DFT results

barium cobaltite (BaCoO3) [Cmc21] was studied in r²SCAN+U, where its magnetic moment per atom equals 0.00 Bohr magnetons per atom. sodium zinc antimonide (NaZnSb) [P4/nmm] was studied in r²SCAN+rVV10, where its magnetic moment per atom equals 0.00 Bohr magnetons per atom. Within DFT (PBEsol), Bi2Cs3 [P63mc] is found to have a magnetic moment per atom of 0.00 Bohr magnetons per atom. NbIrSr2O6 [R32] was studied in r2SCAN meta-GGA, where its magnetic moment per atom equals 0.00 Bohr magnetons per atom. Fe2TlNaO6 [P21] was studied in r²SCAN+U, where its magnetic moment per atom equals 0.00 Bohr magnetons per atom. Within r2SCAN meta-GGA, Pa2Ba2O7 [I4/mmm] is found to have a magnetic moment per atom of 0.00 Bohr magnetons per atom. CrLi2N2 [Ibam] was studied in r2SCAN meta-GGA, where its magnetic moment per atom equals 0.00 Bohr magnetons per atom. HgPd2Sr [R-3m] was studied in r2SCAN meta-GGA, where its magnetic moment per atom equals 0.00 Bohr magnetons per atom. Li3TlI4 [Pmn21] was studied in DFT (PBE), where its magnetic moment per atom equals 0.00 Bohr magnetons per atom. RbTe [P-62m] was studied in r²SCAN+rVV10, where its magnetic moment per atom equals 0.00 Bohr magnetons per atom. Se8S2I4 [P1] was studied in r²SCAN+rVV10, where its magnetic moment per atom equals 0.00 Bohr magnetons per atom. Within HSE06 hybrid DFT, BeTm4S7 [P63] (remark: 4f moments left out) is found to have a magnetic moment per atom of 0.00 Bohr magnetons per atom. HfKCsO3 [Cmcm] was studied in r2SCAN meta-GGA, where its magnetic moment per atom equals 0.00 Bohr magnetons per atom. Within r2SCAN meta-GGA, SnNiSr8 [C2] is found to have a magnetic moment per atom of 0.00 Bohr magnetons per atom. FeCdS2 [I-42d] was studied in r2SCAN meta-GGA, where its magnetic moment per atom equals 0.00 Bohr magnetons per atom. MgWO4 [Imma] was studied in r2SCAN meta-GGA, where its magnetic moment per atom equals 0.00 Bohr magnetons per atom. Within DFT (PBE), InY2Ge2 [P4/mbm] is found to have a magnetic moment per atom of 0.00 Bohr magnetons per atom. Within r2SCAN meta-GGA, ZrRb3BBr10 [R3m] is found to have a magnetic moment per atom of 0.00 Bohr magnetons per atom. manganese difluoride (MnF2) [P-31m] was studied in r2SCAN meta-GGA, where its magnetic moment per atom equals 0.56 Bohr magnetons per atom. SrCaFe2O5 [P4/mmm] was studied in r2SCAN meta-GGA, where its magnetic moment per atom equals 0.00 Bohr magnetons per atom. beryllium tetraboride (BeB4) [Pnnm] was studied in DFT (PBE), where its magnetic moment per atom equals 0.00 Bohr magnetons per atom. Mo4LiS8 [R3m] was studied in r2SCAN meta-GGA, where its magnetic moment per atom equals 0.00 Bohr magnetons per atom. Within r²SCAN+rVV10, Mg4CsSb2P [P4/mmm] is found to have a magnetic moment per atom of 0.00 Bohr magnetons per atom. YTaOs2 [Fm-3m] was studied in DFT (PBE), where its magnetic moment per atom equals 0.00 Bohr magnetons per atom. La2O2Br [Cmcm] was studied in r²SCAN+rVV10, where its magnetic moment per atom equals 0.00 Bohr magnetons per atom. Within DFT (PBE), divanadium nitride (V2N) [Pnnm] is found to have a magnetic moment per atom of 0.00 Bohr magnetons per atom. Within r2SCAN meta-GGA, Co8Ta [I4/mmm] is found to have a magnetic moment per atom of 1.32 Bohr magnetons per atom. ScCoC2H [Amm2] was studied in DFT (PBE), where its magnetic moment per atom equals 0.00 Bohr magnetons per atom. Within r2SCAN meta-GGA, Fe3RuSi4 [Im-3m] is found to have a magnetic moment per atom of 0.00 Bohr magnetons per atom. Within r2SCAN meta-GGA, In2PdSr [Cmcm] is found to have a magnetic moment per atom of 0.00 Bohr magnetons per atom. Rb2Ni4O11N [P3m1] was studied in r²SCAN+rVV10, where its magnetic moment per atom equals 0.05 Bohr magnetons per atom. Within r2SCAN meta-GGA, UCu2Ba2S5 [C2/m] is found to have a magnetic moment per atom of 0.20 Bohr magnetons per atom.